Simulation summary

Compound & Space group & Case & Theory & Remark & Calculated energy gap [eV] \\
\hline
In5BAs6 & Pm & +2% biaxial strain in the (001) plane, other dimensions held & WC & - & 0.0 \\
Sr$_3$C & Cmme & - & LDA & - & 0.0 \\
Co2Fe4Ni3 & C2/m & - & PBEsol+DMFT & - & 0.0 \\
Cu$_9$In$_2$Ge & P4/mmm & - & BEEF-vdW & - & 0.0 \\
W2ReS4Se2 & Cm & pressurized to 1 GPa & BEEF-vdW & - & 0.0 \\
Ni2N & Pbcn & on the lattice of Mn2N & PBEsol & - & 0.0 \\
V$_2$Re$_7$ & P$\bar{3}$m1 & (0001) in-plane biaxial strain of -2.4% & MS0 & - & 0.0 \\
Al$_4$BN$_4$As & R3m & - & r2SCAN+rVV10 & - & 0.0 \\
VZnCd2Al3 & C2/m & - & HSE12 & - & 0.0 \\
HfMo2CrN4 & P3m1 & - & HSE06 & - & 0.0 \\
Cu4Zn2SiGeS8 & Amm2 & - & HSE06 & - & 1.9 \\
Y$_6$CuAuAl$_4$ & I4/mmm & - & PBEsol & - & 0.0 \\
CaFeSi2 & Cmcm & at 5 GPa & PBEsol+DMFT & - & 0.0 \\
In$_4$GaP$_4$As & R3m & fixed In$_4$GaP$_4$Sb cell & PBEsol & - & 0.0 \\
AgZnGaS$_3$ & Cm & +2% biaxial strain in (001), no Poisson relaxation & HSE06 & - & 1.8 \\
Mn$_4$PAs$_3$ & Pm & +3.6% uniaxial deformation along [001], cell otherwise fixed & r2SCAN & - & 0.0 \\
CdZn$_2$HgSe$_3$Te & Cm & Cm ordering, 50% unlike pairs & SCAN0 & - & 1.8 \\
Mn$_2$OsSi & F$\bar{4}$3m & fixed Mn$_2$FeSi cell & OFR2 & - & 0.0 \\
Zn$_3$SeTe$_2$ & C222 & (001) in-plane biaxial strain of -1.5% & HSE06 & - & 1.3 \\
HfVSn2S8 & P3m1 & +1% biaxial strain in the (0001) plane, other dimensions held & MVS & - & 0.0 \\
CsY$_5$S$_8$ & C2/m & fixed CsIn$_5$S$_8$ cell & HSE06 & - & 2.8 \\
CoPt$_3$ & P4/mmm & - & OFR2 & - & 0.0 \\
ordered In$_{0.5}$Ga$_{0.5}$Al$_{5}$N$_{5}$As & P1 & - & HSE06 & doubtful & 0.3 \\
Pb$_2$MgSn$_2$Se$_5$ & R$\bar{3}$m & fixed Pb$_2$MgSn$_2$S$_5$ cell & r2SCAN & - & 0.0 \\